{"compound": "NaTaO3/SrTi0.5Hf0.5O3, pseudomorphic on SrTiO3(001)", "method": "a dielectric-dependent hybrid+SOC", "remark": "this method failed a lab check: barrier for electrons", "electron barrier from the first layer into the second [eV]": 0.486}